Calculated properties

Calculations on the Ge-O pair (Ge on Si's site and O off-centre on a vacant Ni site) in nickel monosilicide (Pnma) (MnP type structure, 96-site supercell, 2.86 Å apart, on lattice sites 2.39 Å apart, sharing no host neighbours, O beside 3 Si) with r²SCAN yield a d_min(O-Si) of 1.74 angstrom and a displacement of O from the ideal lattice site of 1.15 angstrom.